Calculated properties

## GaSeH (space group P1, no. 1)
rVV10 results
volume: 21.6 Å³ per atom

## ordered CdSn₀.₅Si₀.₅Bi₂ (space group I-4, no. 82)
r²SCAN results
volume: 35.9 Å³ per atom

## Sc4PtAg3 (space group P4/mmm)
r²SCAN+SOC results
volume: 19.3 Å³ per atom

## Ga₂Al₂YN₅ (space group R3m, no. 160)
SevenNet-l3i5 (machine-learned potential) results
volume: 12.5 Å³ per atom

## HgAg₂GeSe₄ (space group I-42m, no. 121)
BLYP+D3(BJ) results
volume: 27.1 Å³ per atom

## ordered Cd₀.₇₅Hg₀.₂₅S (space group Amm2, no. 38)
LDA results
volume: 23.7 Å³ per atom

## ordered Ga₀.₅Al₀.₅N (space group P4/nmm, no. 129), at 2 GPa
PET-OMat-S (machine-learned potential) results
volume: 9.0 Å³ per atom

## Ge5SSeTe3 (space group Cm), -1% biaxial strain in the (001) plane
r²SCAN+SOC results
volume: 25.7 Å³ per atom